1. amorphous InGaZnO4 (cooled at 270 K/ps), O atom (bonded to 1 In and 2 Ga at 1.93 to 2.18 Å), defect-free, quenched sample 1: r2SCAN (remark: such values missed their lab check; a learned potential made the glass) C_Q(¹⁷O) 4.32 MHz, quadrupolar asymmetry parameter ηQ 0.65